DFT results

r2SCAN+SOC predicts that Ga substituting for Zn in YRuZn2 in I4/mmm (1 in 16) has an electronic density of states near the Fermi level (within about 0.4 eV) of 0.374 states/eV per atom.
r2SCAN+D3(BJ) gives a Mg dopant on a Pt site (Mg_Pt) in sudovikovite (platinum diselenide) (Mg doping level: 11.1%) an electronic density of states near the Fermi level (within about 0.4 eV) of 0.257 states/eV per atom.
SCAN+rVV10 gives Sn substituting for Al (4-fold site) in SrAl in Cmcm (1 in 16) an electronic density of states near the Fermi level (within about 0.4 eV) of 0.703 states/eV per atom.
r2SCAN+SOC predicts that a neutral vacancy on the Pd sublattice (V_Pd) (site 3 of 4) in Pd9Ag2Sn in P4/mmm (24-site supercell) has an electronic density of states near the Fermi level (within about 0.4 eV) of 0.788 states/eV per atom.
LDA gives PtAu2Zn in P4mm an electronic density of states near the Fermi level (within about 0.4 eV) of 0.305 states/eV per atom.
optB88-vdW predicts that 3R-tantalum diselenide has an electronic density of states near the Fermi level (within about 0.4 eV) of 0.660 states/eV per atom.
WC gives Hf2Ge in I4/mcm (remark: doubtful) an electronic density of states near the Fermi level (within about 0.4 eV) of 0.423 states/eV per atom.
r2SCAN+rVV10 predicts that Rh2NiAl3 in P4/mmm has an electronic density of states near the Fermi level (within about 0.4 eV) of 0.353 states/eV per atom.
LDA gives HfNbV2C4 in R3m an electronic density of states near the Fermi level (within about 0.4 eV) of 0.422 states/eV per atom.
PBEsol predicts that Ni substituting for Cu in SrCuGa2Al in I-4m2 (1 in 5) has an electronic density of states near the Fermi level (within about 0.4 eV) of 0.412 states/eV per atom.
r2SCAN predicts that a Hf dopant on an Y site (Hf_Y) (14-fold site) in Y6PtIn2 in P-62m (1 in every 18 substituted) has an electronic density of states near the Fermi level (within about 0.4 eV) of 1.186 states/eV per atom.
HSE06 gives a Cu dopant on a Co site (Cu_Co) in Ru3CoAl4 in P4/mmm (1 in every 4 substituted) an electronic density of states near the Fermi level (within about 0.4 eV) of 0.445 states/eV per atom.
PBEsol predicts that a Ni dopant on an Ir site (Ni_Ir) (site 2 of 3) in CrIr5 in P4/mmm (1 in every 45 substituted) has an electronic density of states near the Fermi level (within about 0.4 eV) of 0.939 states/eV per atom.
LDA predicts that a neutral vacancy on the Ca sublattice (V_Ca) (13-fold site) in Ca2LaCu in P4mm (32-site supercell) has an electronic density of states near the Fermi level (within about 0.4 eV) of 1.127 states/eV per atom.
PBEsol predicts that MnFeCo2 in P4/mmm has an electronic density of states near the Fermi level (within about 0.4 eV) of 0.683 states/eV per atom, a DOS spin polarization near EF of 33.01 %, a Hill shear modulus of 118.1 GPa, a Young's modulus E in the Hill approximation of 300.5 GPa, an elastic stiffness coefficient c11 of 393.3 GPa and an elastic stiffness coefficient c12 of 106.1 GPa.
r2SCAN-L gives an Y dopant on an Ir site (Y_Ir) in L10 NbIr (1 in every 16 substituted) an electronic density of states near the Fermi level (within about 0.4 eV) of 0.766 states/eV per atom.